Simulation summary

compound & space group & system & method & result \\
\hline
cubic KTaO$_3$ & Pm$\bar{3}$m, cubic & titanium on the potassium site, 1 in 8 & PBEsol+DMFT & largest lasting moment of a d shell in the paramagnet 1.706 μB; largest instantaneous moment of a d shell 1.918 μB \\
SnGeS$_3$ & P2$_1$/c & freestanding sheet, thickness 1 layer & sX-LDA & electron affinity 3.8 eV \\